First-principles data

Pd₂PtAg₆ [C2/m] by DFT (r2SCAN) -> atomic volume 16 Å³/atom